DFT results

Within DFT-r2SCAN, rhombohedral InGeSe [R-3m] is found to have a magnetic moment per atom of 0.0 μB/atom.
a (01-12)-oriented trigonal Cs2RbO surface [P-3m1] was studied in r2SCAN+rVV10, where its vacuum work function equals 2.1 eV.
a (10-12)-oriented hexagonal CsAu4 surface [P-6m2] was studied in r2SCAN+rVV10 (remark: perhaps lowered by a distortion), where its surface energy γ equals 0.5 J m⁻².
Within DFT-r2SCAN, a (010)-oriented orthorhombic CaTeO3 surface [Pnma] is found to have a surface energy γ of 0.5 J m⁻².